Computed values

PBEsol+DMFT predicts that CrCu₃ (space group #59) (-2% biaxial strain in the (001) plane) has a largest lasting magnetic moment of any d shell in the paramagnetic regime of 3.917 Bohr magnetons and a largest instantaneous d-shell magnetic moment of 4.064 Bohr magnetons.

DFT-HSE06 gives PbHg₃Te₄ (space group #8) (remark: doubtful: it includes the strain energy of another functional's geometry) a formation energy of -0.22 eV atom⁻¹.